With DFT-r2SCAN, we obtain for a neutral Se vacancy in a sheet of Mo2SSeTe2 (36-atom cell) (remark: doubtful) an electron affinity of 4.43 eV.

Calculations on a neutral missing W atom (VW) (next to 4 Mo and 4 W) in Mo<sub>2</sub>W<sub>5</sub> (R-3m, #166) (supercell size: 28 atoms) with DFT-r2SCAN yield a density of states within about 0.4 eV of the Fermi energy of 0.487 states/eV per atom.

With DFT-PBEsol, we obtain for AlRh<sub>2</sub>Ta (P4/mmm, #123) an atomic volume of 14.3 Å^3/atom.

Calculations on a neutral Sr antisite on the Zr site (SrZr) in AlZrSr<sub>2</sub>O<sub>6</sub> (Fm-3m, #225) (pure-element reservoirs, 40-atom supercell) with DFT-PBEsol yield an E<sub>f</sub> of 9.30 eV.

Calculations on Cd at the In position (CdIn) in InZn<sub>3</sub>Au<sub>4</sub> (Pmma, #51) (on 1 of 4 sublattice sites) with DFT-HSE06 (remark: doubtful) yield a density of states within about 0.4 eV of the Fermi energy of 0.196 states/eV per atom.

Calculations on the Sc<sub>4</sub>SiTe<sub>3</sub>(1 0 0) surface (I4/mmm, #139) (8.5 Å thick layer) with DFT-r2SCAN yield a density of states within about 0.2 eV of the Fermi energy of 0.491 states/eV per atom.

Calculations on Y6AsBi4Sb (C2) with SevenNet-l3i5 (machine-learned potential) yield an atomic volume of 30.4 Å^3/atom.

Calculations on GaCr<sub>3</sub>N (R-3m, #166) with DFT-r2SCAN yield a cell parameter a of 5.364 angstrom and a length of lattice vector c of 6.573 angstrom.

With DFT-PBEsol, we obtain for the WHf<sub>2</sub>Si<sub>2</sub>(1 0 0) surface (P4/mbm, #127) (16.5 Å thick layer) a calculated band-gap energy of 0.00 eV.

With DD-RSH-CAM, we obtain for HfCa<sub>3</sub>Sr<sub>3</sub>O<sub>8</sub> (C2/m, #12) a calculated band-gap energy of 6.94 eV.

Calculations on the (110) surface of Ti4NiZn (P4/mmm) (8.4 Å film) with WC (remark: doubtful: it includes the strain energy of another functional's geometry) yield a surface energy per unit area of 2.26 J/m^2.

Calculations on TaNb3Au8 (Immm) with DFT-HSE06 yield a formation energy from the elements of -0.12 eV/atom.

Calculations on BiInAg (F-43m, #216) with r2SCAN+SOC yield a formation energy from the elements of 0.05 eV/atom.

Calculations on the ordered GeS<sub>0.5</sub>Te<sub>0.5</sub>(11-20) surface (R3m, #160) (8.0 Å thick layer) with revTPSS (remark: doubtful: it includes the strain energy of another functional's geometry) yield a surface energy per unit area of 0.20 J/m^2.

With DFT-PBEsol, we obtain for WUB<sub>4</sub> (Cmmm, #65) a cell parameter a of 7.311 angstrom, a cell length b of 9.322 angstrom and a length of lattice vector c of 3.606 angstrom.

Calculations on a neutral missing P atom (VP) (next to 2 Al and 2 Ga) in Al<sub>2</sub>Ga<sub>4</sub>N<sub>3</sub>P<sub>3</sub> (P2, #3) (pure-element reservoirs, 24-atom supercell) with DFT-r2SCAN yield an E<sub>f</sub> of 1.65 eV.